First-principles data

We ran r2SCAN+rVV10 with HSE06 band edges on the copper(I) chloride (110)/copper gallium sulfide (110) heterointerface and found that its valence offset (film less substrate) is 0.0112 eV and its conduction offset (film less substrate) is 0.191 eV.

When I41/amd ThCl4(101) on Pbcn AlTaO4(001) is calculated with r2SCAN+rVV10 with HSE06 band edges, the valence offset (film less substrate) is 1.15 eV and the conduction offset (film less substrate) is 1.24 eV.

When the magnesium antimonide (0001)/lead iodide (0001) [4H polytype] heterointerface is calculated with r2SCAN+rVV10 with HSE06 band edges, the valence offset (film less substrate) is 2.91 eV and the conduction offset (film less substrate) is 1.23 eV.

We ran r2SCAN+rVV10 with HSE06 band edges on the indium borate (10-11)/rhombohedral alumina(01-12) heterointerface and found that its valence offset (film less substrate) is 0.163 eV and its conduction offset (film less substrate) is -3.27 eV.